Computed values

[DFT (r2SCAN)] Y2TaPt9 (P4/mmm): shear modulus = 91.4 GPa, Young's modulus = 240 GPa, Poisson ratio = 0.31, density = 17.6 g/cm³, hydrostatic bulk modulus = 210 GPa, universal anisotropy index = 0.30
[DFT (r2SCAN)] La2Rh2Si (C2/c): shear modulus = 21.8 GPa, Young's modulus = 60.4 GPa, Poisson ratio = 0.39, density = 7.89 g/cm³, hydrostatic bulk modulus = 86.0 GPa, universal anisotropy index = 2.1
[r2SCAN+rVV10] ZnInAlTe4 (I-4): shear modulus = 19.3 GPa, Young's modulus = 48.6 GPa, Poisson ratio = 0.26, density = 5.31 g/cm³, hydrostatic bulk modulus = 33.7 GPa, universal anisotropy index = 0.90
[r2SCAN+rVV10] AgTe3 (Im-3m): shear modulus = 23.5 GPa, Young's modulus = 62.4 GPa, Poisson ratio = 0.33, density = 7.27 g/cm³, hydrostatic bulk modulus = 59.8 GPa, universal anisotropy index = 2.2